{"compound": "Sn2OF5", "space_group": "C2/m", "method": "r2SCAN", "maximum polar-mode LO frequency ωLO [cm^-1]": 693}
{"compound": "Ti8AlC4", "space_group": "I4/m, tetragonal", "method": "r2SCAN", "average vibrational frequency of the titanium atoms [cm^-1]": 264, "average vibrational frequency of the aluminum atoms [cm^-1]": 212, "average vibrational frequency of the carbon atoms [cm^-1]": 588}
{"compound": "tin(IV) sulfide", "space_group": "R-3m, rhombohedral", "system": "CB electrons", "method": "HSE06 + SOC", "Seebeck coefficient S at T = 300 K and doping concentration 1e+18 cm⁻³ [μV/K]": -540, "Seebeck coefficient S at T = 300 K and doping concentration 1e+19 cm⁻³ [μV/K]": -343, "Seebeck coefficient S at T = 300 K and doping concentration 1e+20 cm⁻³ [μV/K]": -159, "Seebeck coefficient S at T = 300 K and doping concentration 1e+21 cm⁻³ [μV/K]": -47}
{"compound": "AgCd2GaSe4", "space_group": "I-42m, tetragonal", "method": "r2SCAN and r2SCAN+rVV10", "high-frequency dielectric constant ε∞": 7.06, "ionic permittivity": 3.12, "n": 2.66, "Δn": 0.017, "sub-bandgap reflectance": 0.205, "electronic polarizability [Å³ per formula unit]": 33.7}